Calculated properties

## amorphous GaZnO_x (Ga/Zn = 1/5), O atom (bonded to 1 Ga and 2 Zn; 3.60 Å from the defect) at interstitial H (charge -1; as H on metal; nearest metals Zn at 1.6 Å, Ga at 1.7 Å, Ga at 3.1 Å, Zn at 3.2 Å and Zn at 3.4 Å)
LAK on r2SCAN geometries results
remark: such values missed their lab check; a learned potential made the glass; usually not the lowest form at this charge
C_Q(¹⁷O): 3.92 MHz

## a-In–Ga–Zn–O with cation ratio In:Ga:Zn = 1:2:1, O atom (bonded to 1 In, 1 Ga and 1 Zn; 3.07 Å from the defect) at an O vacancy (charge 0; the missing O was bonded to 2 Ga and 1 Zn; nearest metals Zn at 1.6 Å, Ga at 1.7 Å, Ga at 2.3 Å, Ga at 2.8 Å and Zn at 3.7 Å)
HSE06 on r2SCAN geometries results
remark: such values missed their lab check; a learned potential made the glass
C_Q(¹⁷O): 4.10 MHz

## amorphous InGaO_x (In/Ga = 1/2), O atom (bonded to 1 In and 2 Ga; 2.84 Å from the defect) at an O vacancy holding one H (charge +1; as H on metal; the missing O was bonded to 1 In and 2 Ga; nearest metals Ga at 1.7 Å, In at 2.0 Å, Ga at 2.6 Å, Ga at 3.3 Å and In at 3.4 Å)
HSE06 on r2SCAN geometries results
remark: such values missed their lab check; a learned potential made the glass
C_Q(¹⁷O): 5.58 MHz

## a-In–Ga–Zn–O with cation ratio In:Ga:Zn = 3:2:1, O atom (bonded to 3 In and 1 Ga; 2.98 Å from the defect) at an O vacancy (charge +2; the missing O was bonded to 3 In and 1 Ga; nearest metals In at 2.3 Å, In at 2.4 Å, Ga at 2.4 Å, In at 2.5 Å and Ga at 3.7 Å)
r2SCAN results
remark: such values missed their lab check; a learned potential made the glass
C_Q(¹⁷O): -1.84 MHz
electric-field-gradient (EFG) asymmetry η: 0.42

## amorphous In-Ga-Zn oxide (In:Ga:Zn = 3:1:1), O atom (bonded to 3 In and 1 Zn; 3.37 Å from the defect) at an O vacancy (charge 0; the missing O was bonded to 3 In and 1 Zn; nearest metals In at 2.0 Å, In at 2.1 Å, Zn at 2.5 Å, In at 2.7 Å and Zn at 2.9 Å)
HSE06 on r2SCAN geometries results
remark: such values missed their lab check; a learned potential made the glass; it may ionize in a larger cell; the sign means little, as η is near 1
C_Q(¹⁷O): -1.30 MHz

## amorphous GaZnO_x (Ga/Zn = 5/1), O atom (bonded to 2 Ga and 1 Zn; 3.39 Å from the defect) at an O vacancy (charge 0; the missing O was bonded to 3 Ga; nearest metals Ga at 1.5 Å, Ga at 1.7 Å, Ga at 2.4 Å, Ga at 3.1 Å and Ga at 3.4 Å)
HSE06 on r2SCAN geometries results
remark: such values missed their lab check; a learned potential made the glass
C_Q(¹⁷O): 5.25 MHz

## a-In–Ga–Zn–O with cation ratio In:Ga:Zn = 1:4:1, O atom (bonded to 3 Ga at 1.83 to 1.94 Å), pristine, quenched model 3
r2SCAN results
remark: such values missed their lab check; a learned potential made the glass
C_Q(¹⁷O): 4.50 MHz
electric-field-gradient (EFG) asymmetry η: 0.81

## amorphous In-Ga-Zn oxide (In:Ga:Zn = 1:3:6), O atom (bonded to 2 In and 2 Zn; 2.72 Å from the defect) (the lower in coupling of 2 such) at an O vacancy holding two H (charge 0; as two H on metals; the missing O was bonded to 3 In and 1 Zn; nearest metals Zn at 2.3 Å, In at 2.3 Å, In at 2.4 Å, In at 2.5 Å and In at 3.0 Å)
r2SCAN results
remark: such values missed their lab check; a learned potential made the glass
C_Q(¹⁷O): -1.83 MHz
electric-field-gradient (EFG) asymmetry η: 0.62

## amorphous GaZnO_x (Ga/Zn = 1/1), O atom (bonded to 2 Ga and 1 Zn; 2.89 Å from the defect) at an O vacancy holding one H (charge -1; as H on metal; the missing O was bonded to 2 Ga and 1 Zn; nearest metals Ga at 1.8 Å, Ga at 1.8 Å, Zn at 2.4 Å, Zn at 3.0 Å and Zn at 3.3 Å)
HSE06 on r2SCAN geometries results
remark: such values missed their lab check; a learned potential made the glass; metals trap two of the electrons
C_Q(¹⁷O): 4.48 MHz

## amorphous InGaO_x (In/Ga = 2/1), O atom (bonded to 1 In and 2 Ga; 2.60 Å from the defect) at an O vacancy with one H 4.3 Å away (charge -1; as H on metal; the missing O was bonded to 2 In and 1 Ga; the metals nearest to the vacant site are In at 1.8 Å, In at 2.0 Å, In at 2.2 Å, In at 2.3 Å and In at 3.8 Å)
LAK on r2SCAN geometries results
remark: such values missed their lab check; a learned potential made the glass; it may ionize in a larger cell; metals trap two of the electrons, and in HSE06 such forms are almost never as stable as charge +1
C_Q(¹⁷O): 5.19 MHz

## amorphous InZnO_x (In/Zn = 2/1), O atom (bonded to 2 In and 1 Zn; 3.24 Å from the defect) at two interstitial H from a split H2 (charge 0; as one H on metal and a hydroxyl; the metals nearest to either H are Zn at 1.8 Å, In at 2.0 Å, Zn at 2.5 Å, In at 2.6 Å and In at 2.6 Å)
LAK on r2SCAN geometries results
remark: such values missed their lab check; a learned potential made the glass
C_Q(¹⁷O): 4.43 MHz

## amorphous In-Zn oxide (In:Zn = 1:1), O atom (bonded to 1 In and 2 Zn at 1.90 to 2.13 Å), defect-free, quenched sample 6
HSE06 on r2SCAN geometries results
remark: such values missed their lab check; a learned potential made the glass
C_Q(¹⁷O): 2.09 MHz

## amorphous InGaO_x (In/Ga = 1/5), O atom (bonded to 3 Ga; 2.81 Å from the defect) at an O vacancy with one H 2.8 Å away (charge -1; as H on metal; the missing O was bonded to 3 Ga; the metals nearest to the vacant site are Ga at 1.5 Å, Ga at 1.7 Å, Ga at 2.2 Å, Ga at 3.2 Å and Ga at 3.3 Å)
HSE06 on r2SCAN geometries results
remark: such values missed their lab check; a learned potential made the glass; metals trap two of the electrons, and in HSE06 such forms are almost never as stable as charge +1
C_Q(¹⁷O): -3.28 MHz

## a-In–Ga–Zn–O with cation ratio In:Ga:Zn = 5:1:6, O atom (bonded to 1 In and 3 Zn; 3.70 Å from the defect) at interstitial H (charge -1; as H on metal; nearest metals Zn at 1.7 Å, Zn at 1.8 Å, Zn at 2.9 Å, Zn at 2.9 Å and In at 3.1 Å)
HSE06 on r2SCAN geometries results
remark: such values missed their lab check; a learned potential made the glass; usually not the lowest form at this charge
C_Q(¹⁷O): -5.04 MHz

## amorphous GaZnO_x (Ga/Zn = 2/1), O atom (bonded to 2 Ga and 1 Zn; 3.81 Å from the defect) at interstitial H (charge +1; as a hydroxyl; nearest metals Ga at 2.3 Å, Zn at 2.4 Å, Ga at 2.5 Å, Ga at 2.5 Å and Zn at 2.6 Å)
LAK on r2SCAN geometries results
remark: such values missed their lab check; a learned potential made the glass
C_Q(¹⁷O): 4.98 MHz

## amorphous In-Ga-Zn oxide (In:Ga:Zn = 1:1:4), O atom (bonded to 1 In, 1 Ga and 1 Zn; 2.79 Å from the defect) at an O vacancy with one H 3.0 Å away (charge -1; as H on metal; the missing O was bonded to 1 In and 2 Zn; the metals nearest to the vacant site are In at 1.5 Å, Zn at 1.7 Å, Zn at 2.6 Å, Ga at 3.1 Å and Zn at 3.1 Å)
HSE06 on r2SCAN geometries results
remark: such values missed their lab check; a learned potential made the glass; metals trap two of the electrons, and in HSE06 such forms are almost never as stable as charge +1
C_Q(¹⁷O): 4.30 MHz

## amorphous InZnO_x (In/Zn = 1/2), O atom (bonded to 1 In and 3 Zn; 2.95 Å from the defect) at an O vacancy holding one H (charge +1; as H on metal; the missing O was bonded to 2 In and 1 Zn; nearest metals Zn at 1.8 Å, In at 2.0 Å, In at 2.3 Å, In at 3.2 Å and Zn at 3.5 Å)
LAK on r2SCAN geometries results
remark: such values missed their lab check; a learned potential made the glass
C_Q(¹⁷O): 2.61 MHz

## amorphous GaZnO_x (Ga/Zn = 1/2), O atom (bonded to 3 Ga at 1.84 to 2.08 Å), pristine, quenched model 5
HSE06 on r2SCAN geometries results
remark: such values missed their lab check; a learned potential made the glass
C_Q(¹⁷O): 5.02 MHz

## amorphous In-Zn oxide (In:Zn = 5:1), O atom (bonded to 3 In and 1 Zn at 2.06 to 2.23 Å), defect-free, quenched sample 6
r2SCAN results
remark: such values missed their lab check; a learned potential made the glass
C_Q(¹⁷O): 2.50 MHz
electric-field-gradient (EFG) asymmetry η: 0.43

## a-In–Ga–Zn–O with cation ratio In:Ga:Zn = 2:3:1, O atom (bonded to 2 In and 1 Ga; 2.80 Å from the defect) at an O vacancy (charge +2; the missing O was bonded to 2 Ga and 1 Zn; nearest metals Zn at 2.2 Å, In at 2.5 Å, Ga at 2.7 Å, Ga at 3.0 Å and Zn at 3.2 Å)
LAK on r2SCAN geometries results
remark: such values missed their lab check; a learned potential made the glass
C_Q(¹⁷O): 5.79 MHz

## amorphous Ga2O3, O atom (bonded to 3 Ga; 2.41 Å from the defect) at interstitial H (charge -1; as H on metal; nearest metals Ga at 1.6 Å, Ga at 2.0 Å, Ga at 2.7 Å, Ga at 2.9 Å and Ga at 2.9 Å)
HSE06 on r2SCAN geometries results
remark: such values missed their lab check; a learned potential made the glass; usually not the lowest form at this charge
C_Q(¹⁷O): 5.72 MHz

## amorphous InZnO_x (In/Zn = 1/5), O atom (bonded to 1 In and 3 Zn; to 2 In and 3 Zn without the defect; 2.86 Å from the defect) at an O vacancy holding one H (charge -1; as H on metal; the missing O was bonded to 4 Zn; nearest metals Zn at 1.7 Å, Zn at 1.8 Å, Zn at 1.9 Å, Zn at 2.1 Å and Zn at 3.2 Å)
r2SCAN results
remark: such values missed their lab check; a learned potential made the glass; it may ionize in a larger cell; metals trap two of the electrons, and in HSE06 such forms are almost never as stable as charge +1
C_Q(¹⁷O): -2.08 MHz
electric-field-gradient (EFG) asymmetry η: 0.89

## a-In–Ga–Zn–O with cation ratio In:Ga:Zn = 10:1:1, O atom (bonded to 3 In and 1 Zn; 3.07 Å from the defect) at an O vacancy holding one H (charge +1; as H on metal; the missing O was bonded to 1 In, 1 Ga and 1 Zn; nearest metals Ga at 1.8 Å, Zn at 2.0 Å, In at 2.2 Å, In at 3.3 Å and In at 3.7 Å)
LAK on r2SCAN geometries results
remark: such values missed their lab check; a learned potential made the glass; the structure isn't a minimum in HSE06; the sign means little, as η is near 1
C_Q(¹⁷O): -1.43 MHz

## amorphous-phase InGaZnO$_{4}$, O atom (bonded to 2 Ga and 1 Zn; 2.83 Å from the defect) at interstitial H (charge -1; as H on metal; nearest metals Ga at 1.7 Å, Zn at 1.7 Å, Zn at 2.7 Å, Ga at 3.3 Å and Ga at 3.3 Å)
r2SCAN results
remark: such values missed their lab check; a learned potential made the glass; usually not the lowest form at this charge; includes a lasting rearrangement of the glass
C_Q(¹⁷O): 5.97 MHz
electric-field-gradient (EFG) asymmetry η: 0.18

## amorphous In-Ga-Zn oxide (In:Ga:Zn = 1:3:2), O atom (bonded to 1 Ga and 2 Zn; 3.16 Å from the defect) at an O vacancy (charge 0; the missing O was bonded to 1 In, 1 Ga and 2 Zn; nearest metals In at 1.5 Å, Zn at 1.8 Å, Ga at 2.0 Å, Zn at 2.5 Å and Ga at 3.6 Å)
r2SCAN results
remark: such values missed their lab check; a learned potential made the glass
C_Q(¹⁷O): 3.91 MHz
electric-field-gradient (EFG) asymmetry η: 0.80

## amorphous InZnO_x (In/Zn = 1/3), O atom (bonded to 1 In and 3 Zn; to 1 In and 4 Zn without the defect; 3.40 Å from the defect) at an O vacancy with one H 3.7 Å away (charge -1; as H on metal; the missing O was bonded to 4 Zn; the metals nearest to the vacant site are Zn at 1.3 Å, Zn at 1.7 Å, Zn at 1.7 Å, Zn at 2.8 Å and In at 3.3 Å)
r2SCAN results
remark: such values missed their lab check; a learned potential made the glass; it may ionize in a larger cell; metals trap two of the electrons, and in HSE06 such forms are almost never as stable as charge +1; includes a lasting rearrangement of the glass
C_Q(¹⁷O): 5.22 MHz
electric-field-gradient (EFG) asymmetry η: 0.34

## amorphous InGaO_x (In/Ga = 1/1), O atom (bonded to 1 In and 2 Ga; 3.11 Å from the defect) at an O vacancy holding one H (charge +1; as H on metal; the missing O was bonded to 1 In and 2 Ga; nearest metals Ga at 1.9 Å, In at 2.2 Å, Ga at 2.4 Å, Ga at 2.9 Å and Ga at 3.5 Å)
r2SCAN results
remark: such values missed their lab check; a learned potential made the glass
C_Q(¹⁷O): 4.31 MHz
electric-field-gradient (EFG) asymmetry η: 0.35

## a-In–Ga–Zn–O with cation ratio In:Ga:Zn = 2:1:3, O atom (bonded to 2 In and 1 Zn; 3.69 Å from the defect) at interstitial H (charge -1; as a hydroxyl; nearest metals Ga at 2.3 Å, Zn at 2.6 Å, Ga at 2.6 Å, In at 2.8 Å and In at 2.8 Å)
r2SCAN results
remark: such values missed their lab check; a learned potential made the glass; metals trap two of the electrons, and in HSE06 such forms are almost never as stable as charge +1; includes a lasting rearrangement of the glass
C_Q(¹⁷O): 4.30 MHz
electric-field-gradient (EFG) asymmetry η: 0.45

## amorphous InGaO_x (In/Ga = 3/1), O atom (bonded to 3 In; 3.73 Å from the defect) at interstitial H (charge -1; as H on metal; nearest metals In at 1.8 Å, In at 1.9 Å, Ga at 2.8 Å, In at 3.1 Å and In at 3.4 Å)
LAK on r2SCAN geometries results
remark: such values missed their lab check; a learned potential made the glass; usually not the lowest form at this charge
C_Q(¹⁷O): 4.81 MHz

## amorphous In2O3, O atom (bonded to 4 In at 2.10 to 2.54 Å), defect-free, quenched sample 5
HSE06 on r2SCAN geometries results
remark: such values missed their lab check; a learned potential made the glass
C_Q(¹⁷O): 3.53 MHz

## a-In–Ga–Zn–O with cation ratio In:Ga:Zn = 2:1:2, O atom (bonded to 1 In, 1 Ga and 2 Zn; 3.05 Å from the defect) at interstitial H (charge -1; as H on metal; nearest metals Zn at 1.6 Å, In at 2.1 Å, In at 2.6 Å, In at 3.0 Å and In at 3.4 Å)
r2SCAN results
remark: such values missed their lab check; a learned potential made the glass; usually not the lowest form at this charge
C_Q(¹⁷O): 2.02 MHz
electric-field-gradient (EFG) asymmetry η: 0.46

## amorphous In-Ga-Zn oxide (In:Ga:Zn = 4:1:1), O atom (bonded to 3 In; 3.76 Å from the defect) at an O vacancy holding one H (charge -1; as H on metal; the missing O was bonded to 2 In, 1 Ga and 1 Zn; nearest metals Zn at 2.0 Å, In at 2.2 Å, In at 2.3 Å, Ga at 2.5 Å and Ga at 3.3 Å)
LAK on r2SCAN geometries results
remark: such values missed their lab check; a learned potential made the glass; it may ionize in a larger cell; metals trap two of the electrons, and in HSE06 such forms are almost never as stable as charge +1
C_Q(¹⁷O): 4.68 MHz